Simulation summary

1. LaSc3Al8 (#8), substitutional titanium on the scandium site (next to 12 Al, 3 La and 1 Sc), site fraction 1/9: PBEsol substitutional energy 0.9 eV
2. U2N2Te (#139), substitutional carbon on the nitrogen site, site fraction 1/10: r2SCAN (remark: doubtful: it includes the strain energy of another functional's geometry) substitutional energy 2.7 eV